DFT results

Within LAK on r2SCAN geometries, a Ga atom (bonded to 4 O at 1.81 to 1.88 Å) in amorphous InGaZnO4 of low density (4.75 g/cm³) (defect-free, quenched sample 8) (remark: such values missed their lab check; a learned potential made the glass) is found to have a ⁷¹Ga C_Q of 19.2 MHz.